Computed values

Task: estimate the optB88-vdW//rev-vdW-DF2 result for Al(Me-amd)(CH3) adsorbed on Al-terminated NiAl(100) (Me-amd: N,N'-dimethylacetamidinate) (remark: the same calculation in rev-vdW-DF2 missed its lab check).
Answer: formation energy relative to Al(s), CH4(g), NH3(g) and H2(g) 0.85 eV

Task: estimate the r²SCAN+rVV10 result for AlEt3 adsorbed on Si0.5Ge0.5(100)-(2×1), with one Cl on each dimer atom (coverage 0.82 per nm², intact) (remark: not checked against measurements; one random arrangement of the alloy; counts from the monomer, though the vapour can be largely dimers; at best metastable, as a reacted form is lower in r2SCAN+rVV10).
Answer: adsorption energy (negative if bound) -0.61 eV

Q: What does DFT-HSE06 give for the complex formed by Si substituting for Ga and a Ga-site vacancy (Si_Ga–V_Ga) in GaAs (in its lowest form at each charge)?
A: The Ω_rel for q = -1 with E_F at the valence-band maximum is -18.0 Å3, the relaxation volume for q = -1, E_F at the CBM is -36.7 Å3, the lowest (most negative or least positive) strain derivative of the formation energy among defect orientations, (001) biaxial tension, charge state -1, Fermi level at the valence band maximum is 83 meV/%, the largest (most positive) strain derivative of the formation energy among defect orientations, (001) biaxial tension, charge state -1, Fermi level at the valence band maximum is 104 meV/%, the strain sensitivity of the defect formation energy under [110] uniaxial tensile stress, signed minimum over orientations (q = -1, Fermi level at VBM) is 16 meV/% and the strain coefficient of the formation energy (tension positive) for uniaxial loading along [110] with free lateral relaxation, most positive over orientations, charge -1, Fermi level at E_V is 71 meV/%.

Task: estimate the r²SCAN ΔSCF on r²SCAN+rVV10 geometries result for a W atom (in F5W; bonded to 5 F, and to N and O of the surface) of reacted WF6 (split into F5H2NW (with NH2 from the slab, on Hf and O) and F (on Hf)) on aminated monoclinic HfO2(001) (bridging NH2: 3.8 nm⁻², bridging OH: 3.8 nm⁻²) (coverage 0.95 per nm²) (remark: its lab check passed, but had no case like this; the surface is metastable, as it has a lower form; its calibration, in a metal, may not carry over; other products may be lower; less sure, as electrons probably drifted into a level that the hole pulls down; functionals disagree widely; less sure for a transition metal in a compound).
Answer: W 4f7/2 binding energy (referenced to the vacuum level of the adsorbate-free surface, calibrated to one measured line) 41.35 eV

Q: What does DFT-HSE06 give for the O_N substitutional defect near the Al2O3/GaN(0001) interface (0.9 Å into the GaN from interface 1, the Ga face, (0001), of GaN against Al2O3) (remark: one site in one model; shallow levels aren't counted)?
A: The equilibrium defect charge state across the full band gap of GaN is 1 e.

Q: What does HISS give for Au on Al's site in α-Al2O3 (space group R-3c) (net spin 1 μB at charge -1 and 0 μB at charge -2) (remark: such values missed their lab check)?
A: The photoluminescence linewidth at 0 K for recombination of a conduction-band electron with the defect in charge state -1 is 0.62 eV and the PL FWHM (0 K, hole capture, initial charge -2) is 0.55 eV.

Task: estimate the CCSD(T)//ωB97X-D3(BJ) result for the gas-phase ion-pair formation e⁻ + Hdmamp → (CH3)2NCH2C(CH3)2⁺ (rearranged) + OH⁻ + e⁻ (parent molecule: 1-dimethylamino-2-methyl-2-propanol) (remark: not checked against measurements).
Answer: thermochemical onset at 0 K 7.71 eV

Task: estimate the DFT-r2SCAN result for I at a vacancy trap on the Si sublattice of RhSi (space group Pnma) (I next to 6 Rh and 4 Si).
Answer: net Bader charge of iodine 0.19 e and I Bader volume 18.6 Å3

Task: estimate the DFT-r2SCAN result for an O atom (bonded to 2 In and 2 Zn; 2.35 Å from the defect) at interstitial H (charge +1; as a hydroxyl; nearest metals In at 2.5 Å, In at 2.6 Å, In at 2.7 Å, Ga at 2.7 Å and Zn at 3.0 Å) in a-In–Ga–Zn–O with cation ratio In:Ga:Zn = 5:1:6 (remark: such values missed their lab check; a learned potential made the glass).
Answer: ¹⁷O quadrupolar coupling constant C_Q 3.31 MHz and asymmetry η_Q of the quadrupole coupling tensor 0.85

Task: estimate the r²SCAN+rVV10//rev-vdW-DF2 result for SiCl3F(ads) → SiCl2F(ads) + Cl(ads) on CoSi2(110) with mixed Co/Si termination (remark: not checked against measurements).
Answer: reaction energy with each species adsorbed separately -1.02 eV

Q: What does r²SCAN-D4//ωB97X-D3(BJ) give for the gas-phase dissociative ionization e⁻ + ScCl3(PMe3) → ScCl3⁺ + PMe3 + 2 e⁻ (remark: not checked against measurements)?
A: The thermochemical onset at 0 K is 12.25 eV.

Task: estimate the HSE06 on r²SCAN geometries result for a Ga atom (bonded to 4 O at 1.83 to 1.91 Å) in non-crystalline Ga-Zn oxide of metal composition Ga:Zn = 1:1 (defect-free, quenched sample 5) (remark: such values missed their lab check; a learned potential made the glass).
Answer: ⁷¹Ga quadrupolar coupling constant C_Q 17.8 MHz

Q: What does r²SCAN+rVV10 give for the band of the O-C stretch of CH2 bonded to C and O (mixed with the C-C stretch of CH3 bonded to C; one mode per cell) at the reacting site after the step O-H* + SiMe3(OEt) → O-SiMe2(OEt)* + CH4 on hydroxylated α-cristobalite SiO2(101) (single silanols, 4.9 OH/nm²) (1.6 nm² cell) (remark: the product may have lower forms)?
A: The mean bond length ⟨r⟩ of the stretching bonds is 1.449 Å, the bond-parallel Cartesian force constant k_∥ between the two bonded atoms is 16.4 eV/Å² and the relative contribution of the named vibration to the band is 56 %.

Q: What does DFT-PBEsol give for Ca-Hf co-doped wurtzite Al0.67Sc0.33N with 4.17% Ca and 4.17% Hf on the cation sites (stress-free, one quasi-random Al28Sc16Hf2Ca2N48 cell, single domain) (remark: the same calculation in r2SCAN+rVV10 missed its lab check)?
A: The piezoelectric charge constant d33 is 40.1 pm/V, the piezoelectric charge constant d31 is -14.5 pm/V, the piezoelectric charge constant d15 is -2.8 pm/V and the d33,f piezo coefficient of a clamped thin film (c-axis direction) is 16.91 pm/V.

Task: estimate the DFT-HSE06 result for a substitutional Au dopant (Au_C) in cubic diamond (C) (charge -2, spin 1/2, about Cs symmetry, nucleus: C with 4 C at 1.52 to 1.55 Å, 2.32 Å from the atom with the most spin, mean of 2 alike).
Answer: smallest-magnitude principal value of the ¹³C hyperfine tensor 29.6 MHz, principal ¹³C hyperfine coupling constant of intermediate magnitude 29.7 MHz, ¹³C hyperfine tensor eigenvalue with the largest absolute value 38.3 MHz and core-polarization correction to the ¹³C Fermi-contact hyperfine coupling -2.41 MHz

Task: estimate the DFT-r2SCAN result for an O atom (bonded to 2 Ga and 1 Zn at 1.88 to 2.01 Å) in non-crystalline Ga-Zn oxide of metal composition Ga:Zn = 5:1 (defect-free, quenched sample 3) (remark: such values missed their lab check; a learned potential made the glass; the sign means little, as η is near 1).
Answer: ¹⁷O quadrupolar coupling constant C_Q -3.24 MHz and asymmetry η_Q of the quadrupole coupling tensor 0.92

Q: What does ωB97M-V/SMD//B3LYP-D4 give for the intermediate state in Al-N bond cleavage by F⁻(aq) in AlN modeled as the cluster AlF2(H2O)-NHAl(OH)2(H2O) (3 further explicit waters, etchant at 1 mol/L, a path on which the metal first binds the new group; at this point: with the bond whole and a new group other than water on the metal)?
A: The Al–N(leaving group) Wiberg bond index is 0.38, the IAO atomic charge at the Al centre is 1.49 e and the IAO partial charge of the leaving nitrogen atom is -1.05 e.

Task: estimate the r²SCAN+rVV10 on rev-vdW-DF2 geometries result for an ordered monolayer of the carboxylic acid C12H24O3 (R-COOH → RCOO* + H*, R = 11-hydroxyundecyl, H* on a surface anion) on bare anatase TiO2(101) (2.58 molecules per nm², 1 per cell) (remark: this kind of calculation missed its lab check; such changes were mostly too negative).
Answer: ΔΦ (vacuum level shift, no band bending) -1.26 eV

Q: What does HSE06 on r²SCAN geometries give for an In atom (bonded to 6 O; 2.59 Å from the defect) at interstitial H (charge -1; as a hydroxyl; nearest metals In at 2.5 Å, In at 2.6 Å, Zn at 2.6 Å, Zn at 2.7 Å and Zn at 2.7 Å) in a-In–Ga–Zn–O with cation ratio In:Ga:Zn = 3:1:2 (remark: such values missed their lab check, which had only other elements; a learned potential made the glass; metals trap two of the electrons, and in HSE06 such forms are almost never as stable as charge +1; includes a lasting rearrangement of the glass)?
A: The ¹¹⁵In NMR quadrupolar coupling parameter C_Q is -208 MHz.

Q: What does r²SCAN+rVV10 give for an F atom (in BF2; bonded to B) of reacted BF3 (split into BF2 (on N and Si) and F (on Si)) on pristine β-Si3N4(0001) (coverage 0.67 per nm²) (remark: the surface is metastable, as it has a lower form; other products may be lower)?
A: The fluorine–boron bond length is 1.30 Å and the height above the topmost non-hydrogen atom of the adsorbate-free surface is 2.2 Å.

Task: estimate the DFT-HSE06 result for Ti on Li's site in ferroelectric LiNbO3 (space group R3c) (remark: a less sure level; may be too deep; less sure for a partly filled d or f shell; a charge may not be stable; the host's gap is unsure; this method missed its lab check).
Answer: charge-state transition level (0/+) under the CBM 0.45 eV

Task: estimate the HISS result for the complex formed by Sc substituting for Hf and an O-site vacancy (Sc_Hf–V_O) in HfZrO4 (space group Pc) (on the O site with 2 Hf + 2 Zr neighbours at a mean 2.19 Å, net spin 1 μB at charge 0 and 0 μB at charge -1, in a metastable form at charge 0).
Answer: mass-weighted structural difference ΔQ = (Σ m_i ΔR_i²)^½ between charge states 0 and -1 2.41 amu^½ Å and maximum atomic displacement between charge states 0 and -1 0.11 Å

Task: estimate the DFT-PBEsol result for cobalt cluster (n = 6) on a bare RuAl(110) substrate (lowest heaped or upright form).
Answer: minimum intra-cluster Co-Co bond length 2.23 Å, minimum distance to surface Al atoms 2.34 Å, net atomic charge summed over the cluster, Bader method -0.87 e, Hirshfeld net spin population N↑ − N↓ of the cluster 10.7 Bohr magnetons and adhesion energy from a single-point free-cluster reference at the supported geometry (positive if bound) 12.88 eV

Q: What does PBEsol ΔSCF on r²SCAN+rVV10 geometries give for a surface Co atom (bonded to 9 Co, and to B and Cl of the adsorbate; 0.1 Å above the adsorbate-free surface's top heavy atom; one of 3 alike) beside intact adsorbed BCl3 on bare Co(0001) (coverage 1.19 per nm²) (remark: its lab check passed, but had no case like this; its calibration, in a metal, may not carry over; at best metastable, as a reacted form is lower; about the mean of a spin-split line)?
A: The Co 2p3/2 BE (vs. E_F, one-point calibration to experiment) is 778.24 eV.

Task: estimate the r²SCAN+rVV10 with PBEsol's Born charges and ε∞ result for perovskite PbTiO3 ((110) film at -2% biaxial strain, space group Pm, pseudocubic axes a ≤ b, single domain at 0 K and fixed strain) (remark: this method missed its lab check; the cell is polar, so this may be a frozen ferroelectric's response; r2SCAN+rVV10 missed a lab check of how strain shifts anatase's soft mode).
Answer: out-of-plane polarization change ΔP_⊥ under a field of 1 MV/cm applied in the softer sense 6.85 μC/cm² and energy density ∫E dP on charging to 1 MV/cm in the softer of the two out-of-plane directions 3.61 J/cm³

Q: What does rev-vdW-DF2 give for RuF5 adsorbed on Ru(0001) precovered with 7.9 NH per nm² (1.02 nm² cell) (remark: the layer rearranges into a higher form than its reference, and a lower one may exist)?
A: The q_ads (Bader) is -1.68 e, the ΔΦ (after minus before adsorption) is 1.60 eV and the largest harmonic frequency of the adsorbed species is 565 cm-1.

Task: estimate the DFT-r2SCAN result for Cd substituting for Ge (Cd_Ge) in rutile GeO2 (space group P4_2/mnm) (remark: the spin is unsure).
Answer: unpaired electron number in the q = 0 state 2, unpaired electron number in the q = -1 state 1, unpaired electron number in the q = -2 state 0.0 and local magnetic moment on the Cd atom in charge state 0, within its PAW sphere 0.30 Bohr magnetons

Q: What does TASK give for a silicon vacancy near the interface of HfO2/SiO2 on Si0.75Ge0.25(001) coherently strained to Si (3.1 Å into the Si0.75Ge0.25 from interface 1, the upper (001) face of Si0.75Ge0.25 against SiO2) (remark: one site in one model; shallow levels aren't counted; the defect moves or rebonds away from this site)?
A: The energetically favoured charge state with E_F at the top of the Si0.75Ge0.25 valence band is 0.00 e and the thermodynamically stable charge state at E_F = E_CBM in Si0.75Ge0.25 is -2 e.

Q: What does RPBE ΔSCF on r²SCAN+rVV10 geometries give for a surface Pt atom (bonded to H and 9 Pt; level with the adsorbate-free surface's top heavy atom; one of 3 alike) beside the adsorbed product of the step SiH4 → SiH3* + H* on bare Pt(111) (coverage 0.94 per nm²) (remark: its lab check passed, but had no case like this; the program warned about the relaxation's electronic state; the product may have lower forms)?
A: The Pt 4f7/2 BE (vs. E_F, one-point calibration to experiment) is 70.83 eV and the platinum 4f7/2 core-electron binding energy shift (ΔCEBE) from the same level in the substrate is -0.24 eV.

Q: What does LDA on r²SCAN+rVV10 geometries give for a shorted capacitor of polar (Pca21) Hf0.5Zr0.5O2 (001) between Ti-ended TiN(111) electrodes (8 cation planes thick, ordered alloy, rock-salt TiN strained to fit the film, abrupt single-domain model, polarization counted from cubic fluorite, polarized from bottom to top, with one O vacancy between cation planes 5 and 6 from the bottom, on a site that is threefold in the bulk, one per 79 Å², neutral cell) (remark: not checked against measurements; the film became distorted at an interface)?
A: The vacancy formation energy E_f (O2 reference at 0 K, no correction) is 6.73 eV.

Task: estimate the r²SCAN-D4/SMD//B3LYP-D4 with no outer waters result for the aqueous equilibrium [TiO(H2O)5]²⁺ + C2H8O7P2 ⇌ [Ti(C2H8O7P2)(OH)2(H2O)2]²⁺ + 2 H2O (ligand, in any protonation state: 1-hydroxyethane-1,1-diphosphonate) (remark: not checked against measurements, and ωB97M-V/SMD's mean absolute error on binding constants is 9.3 log units).
Answer: log10(K_eq) at T = 25 °C 3.6

Q: What does rev-vdW-DF2 give for the HfSi(210) surface reaction SiBr3I* → SiBr2I* + Br* (Si-terminated slab, cell edges b < c < a) (remark: a lower path, on which other bonds change too, may exist; the barrier may be too low, as DFT didn't follow the whole path; it probably has a faster way to split)?
A: The d(Br–Si) at the transition state for the bond being cleaved is 3.04 Å, the absolute value of the transition-state imaginary frequency, frozen slab is 11 cm-1, the net Bader charge of the adsorbate at the transition state is -1.06 e and the ZPE(TS) − ZPE(reactant state) is 0.01 eV.